Calculated properties

[LAK with a full core hole on r2SCAN geometries] a-GaZnO (Ga:Zn = 5:1), O atom (neighbours Ga at 1.80 Å (which has 4 O), Ga at 1.85 Å (5 O), Ga at 1.88 Å (5 O)), pristine, quenched model 4, 1 eV broadening, energies calibrated against the measured ZnO peak (remark: not checked against measurements; a learned potential made the glass): O K-edge XANES peak height (absolute cross section, peak 1 of 3) = 0.79 Mb, O K-edge XANES peak height (absolute cross section, 2nd of 3 peaks) = 0.94 Mb, absolute height of the 3rd of 3 oxygen K-edge absorption peaks = 0.76 Mb
[HSE06-D3(BJ)//r2SCAN+rVV10] bare In0.5Ga0.5As(110), etch step *AsH + HF(g) → F (on 1 In) + *AsH-H (HF splitting its H-F bond; once the site has reacted with 1 HF), 1.46 nm² cell (remark: its k-points omit Γ, so the gap may be too wide; the alloy is an ordered stand-in; the saddle covers only a later part of the step): theoretical HOMO–LUMO gap of the thin slab at the transition state, including surface states = 2.01 eV
[HSE06 on r2SCAN geometries] amorphous In-Ga oxide (In:Ga = 1:5), Ga atom (with a share of the trapped electrons; neighbours O at 1.88, 1.89 and 1.96 Å; nearest metal Ga at 2.41 Å; 2.7 Å from the defect) at interstitial H (charge -1; as a hydroxyl; nearest metals Ga at 2.3 Å, Ga at 2.5 Å, Ga at 2.6 Å, Ga at 2.7 Å and Ga at 2.7 Å) (remark: such values missed their lab check; a learned potential made the glass; metals trap two of the electrons, and in HSE06 such forms are almost never as stable as charge +1; includes a lasting rearrangement of the glass): ⁷¹Ga C_Q = -31.8 MHz, electric-field-gradient (EFG) asymmetry η = 0.25
[r2SCAN on r2SCAN+rVV10 geometries] amine-functionalized monoclinic HfO2(001) bearing 3.8 bridging NH2 and 3.8 bridging OH groups per square nanometer, intact adsorbed N2H4, at a coverage of 0.95/nm² (remark: the surface is metastable, as it has a lower form): vacuum level (VL) shift due to the adsorbate, referenced to the adsorbate-free surface = -0.59 eV
[RPBE on rescaled rev-vdW-DF2 geometries] outward diffusion of F at the Ni/Si-terminated NiSi(111) surface, axes b < a < c, the most weakly bound atom of an adsorbed layer of 10.4 F atoms/nm² (8 per cell), with the others left on the surface, from its most stable site up to 2.15 Å deep to that on the surface (remark: not checked against measurements; metastable, as a structure with another adatom moved lies lower; the saddle leads to a state with another adatom moved): effective barrier for the overall process, ZPE not included = 0.17 eV
[HSE06] beta-Ga2O3 [C2/m], Ca on Ga's site next to a vacancy of Ga, charge -1, spin 1/2, on the Ga site with 4 O at a mean 1.84 Å and the Ga site with 6 O at a mean 2.00 Å, about C1 symmetry: sum of Ca atomic spin populations = 0.00 electrons, sum of Ga atomic spin populations = 0.00 electrons, sum of O atomic spin populations = 1.00 electrons
[PBEsol] layered hexagonal AlN alloyed with Be and Zr (12.5% and 12.5% of the cation sublattice, respectively), flat layers imposed, fully relaxed, single Al36Be6Zr6N48 SQS (remark: not checked against measurements): ΔE vs. wurtzite (B4) = 138.1 meV per formula unit
[r²SCAN] cubic RuAl [Pm-3m], vacancy-assisted Ga migration, on the Al sublattice, in a pair with one Al vacancy (remark: not checked against measurements; a structure wasn't relaxed in its final electronic state; an upper bound; activation energies built on it missed their lab check): Em (3D) = 3.41 eV, maximum saddle-point energy of the dopant-moving jumps, with the lowest dopant–vacancy pair as zero = 3.08 eV